CsLaMo2O8 [P-3m1] by HSE06 hybrid DFT → calculated minimum direct band gap 5.692 eV
Ba4Ge3O10 [I4/mmm, #139], -1.5% uniaxial strain along [110] by r2SCAN meta-GGA → calculated minimum direct band gap 1.312 eV
Sr2Sc3InO8 [Cm], +1.5% biaxial strain in the (100) plane by GGA-PBEsol → calculated minimum direct band gap 3.031 eV
InAl3As4 [R3m, #160] by DD-r2SCANH → calculated minimum direct band gap 2.054 eV
Cu3Sc3SiSe8 [P-4, #81], -3.6% biaxial strain in the (001) plane, other dimensions held by PBEsol+U → calculated minimum direct band gap 1.843 eV
InAl4As4Sb [R3m] by HSE06 hybrid DFT → calculated minimum direct band gap 1.307 eV
LaYCN2O2 [P3m1, #156] by HSE06 hybrid DFT → calculated minimum direct band gap 5.157 eV
PbCd5S6 [R3, #146], on the lattice of PbCd5Se6 by mBJ → calculated minimum direct band gap 2.621 eV
SiH [R-3m, #166] by PBE0 → calculated minimum direct band gap 3.824 eV
Ba2ReH7 [Cm] by LDA (VWN) → calculated minimum direct band gap 1.513 eV
BeHF [I2_12_12_1, #24], -2% biaxial strain in the (100) plane by r2SCANh → calculated minimum direct band gap 7.935 eV
Pb2MgSSe2 [Imm2, #44] by HSE06 hybrid DFT → calculated minimum direct band gap 1.676 eV, m_h* (harmonic average over directions) 0.222 m_e
InNbO4 [C2/m, #12] by DD-RSH-CAM → calculated minimum direct band gap 6.820 eV
KFeO3 [R3, #146] by r2SCAN meta-GGA → calculated minimum direct band gap 1.532 eV
SrCuTeF [P4/nmm, #129], -1.2% uniaxial strain along [100] by HSE06 hybrid DFT → calculated minimum direct band gap 2.542 eV
MgCN2 [R-3m, #166], -1% biaxial strain in the (0001) plane by evGW@r2SCAN → calculated minimum direct band gap 7.521 eV